Simulation summary

Compound & Space group & System & Theory & Result \\
\hline
Sc3BiO6 & R3 & under uniaxial strain of +0.5% in the [0001] direction & DFT-PBEsol & ΔE vs. the undeformed cell 0.098 meV/atom; longitudinal stress in uniaxial tension (+) or compression (−) 0.741 GPa \\
GeSn5N8 & F-43m & under uniaxial strain of +3% in the [001] direction & PET-OMat-S (machine-learned potential) & ΔE vs. the undeformed cell 6.583 meV/atom; longitudinal stress in uniaxial tension (+) or compression (−) 5.504 GPa \\
Ti2TaHfSi4 & Pmmm & biaxially strained by -1% in the (001) plane & PET-MAD-S 1.6 (machine-learned potential) & ΔE vs. the undeformed cell 2.015 meV/atom; average in-plane stress (σxx + σyy)/2 (tensile > 0) -2.086 GPa \\
HfZrTi2O8 & Pm & -1% biaxial strain in the (001) plane & DFT-PBE & ΔE vs. the undeformed cell 2.280 meV/atom; average in-plane stress (σxx + σyy)/2 (tensile > 0) -2.915 GPa \\
Ti3CN2 & C2/m & biaxially strained by -1% in the (001) plane & PET-OMat-S (machine-learned potential) & ΔE vs. the undeformed cell 3.339 meV/atom; average in-plane stress (σxx + σyy)/2 (tensile > 0) -5.542 GPa \\
Ge3Si & P3m1 & biaxially strained by +1.2% in the (0001) plane & DFT-PBEsol & ΔE vs. the undeformed cell 3.390 meV/atom; average in-plane stress (σxx + σyy)/2 (tensile > 0) 2.009 GPa \\
silver indium tungstate & P2/c & biaxially strained by -0.8% in the (001) plane & MACE-MPA-0 (machine-learned potential) & ΔE vs. the undeformed cell 0.704 meV/atom; average in-plane stress (σxx + σyy)/2 (tensile > 0) -1.076 GPa \\
InGaAl2N4 & Cm & biaxially strained by +0.8% in the (001) plane & PET-OMAD-S+D3(BJ) (machine-learned potential) & ΔE vs. the undeformed cell 1.445 meV/atom; average in-plane stress (σxx + σyy)/2 (tensile > 0) 2.468 GPa \\
ScVPSb & P63mc & [0001], [11-20] shear strain component = +3.38% & DFT-PBE & ΔE vs. the undeformed cell 6.198 meV/atom; shear stress 3.127 GPa \\
Sn3Si7 & R3m & -2.4% biaxial strain in the (0001) plane & r²SCAN+rVV10 & ΔE vs. the undeformed cell 15.63 meV/atom; average in-plane stress (σxx + σyy)/2 (tensile > 0) -4.444 GPa \\
defect chalcopyrite cadmium indium selenide & I-4 & biaxially strained by +2.4% in the (100) plane & DFT-PBE & ΔE vs. the undeformed cell 3.068 meV/atom; average in-plane stress (σxx + σyy)/2 (tensile > 0) 0.758 GPa \\
GeSiO4 & Cmmm & +1.2% uniaxial strain along [001] & PET-OMAD-S+D3(BJ) (machine-learned potential) & ΔE vs. the undeformed cell 1.872 meV/atom; longitudinal stress in uniaxial tension (+) or compression (−) 5.763 GPa \\